DFT results

r2SCANh gives B16 Cu15 H1 O1 Se31 in P1, No. 1 a net magnetic moment μ of 0.00 μB per atom.
r2SCAN predicts that the Zn-Al compound ZnAl12 in R-3, No. 148 has a net magnetic moment μ of 0.00 μB per atom.
r2SCAN predicts that the Zr-Co-Sn compound Zr2Co3Sn2 in R3m, No. 160 has a net magnetic moment μ of 0.00 μB per atom.
r2SCAN predicts that D019 WIr3 has a net magnetic moment μ of 0.00 μB per atom.
r2SCAN gives MgAl2C2 in P63mc a net magnetic moment μ of 0.00 μB per atom.
r2SCAN predicts that Ni4Zn2AlGe in Pmmm has a net magnetic moment μ of 0.00 μB per atom.
r2SCAN+U predicts that rhombohedral LaFeO3 has a net magnetic moment μ of 0.00 μB per atom. In the lab, LaFeO3 (orthorhombic perovskite, Pnma) shows a saturation moment per atom of 0.0088 μB (single crystal, in a saturating field, weak ferromagnetic moment of canted antiferromagnet, bulk).
r2SCAN+rVV10 gives Li2PaCl6 in P-31c (remark: the magnetic order is undecided) a net magnetic moment μ of 0.11 μB per atom.
r2SCAN predicts that Al8Ge in I4/mmm has a net magnetic moment μ of 0.00 μB per atom.
PBEsol predicts that Hf1 Li1 N6 Na1 Zr3 in P3112, No. 151 has a net magnetic moment μ of 0.00 μB per atom.
r2SCAN gives As1 Nb2 Se2 in P63/mmc, No. 194 a net magnetic moment μ of 0.00 μB per atom.
PBEsol gives the Ti-Cu-Au compound Ti4CuAu3 in P4mm, No. 99 a net magnetic moment μ of 0.00 μB per atom.